{"formula": "lutetium niobium oxide (LuNbO3)", "sg": "P2_1", "xc": "HSE06", "theoretical band gap [eV]": 2.19}
{"formula": "lead titanium oxide (PbTi3O7)", "sg": "Cm", "xc": "HSE06", "theoretical band gap [eV]": 3.50}
{"formula": "TiVO4", "sg": "I41md", "xc": "r2SCAN+U", "theoretical band gap [eV]": 0.76}
{"formula": "schafarzikite-type ZnSb2O4", "xc": "HSE06", "theoretical band gap [eV]": 3.54}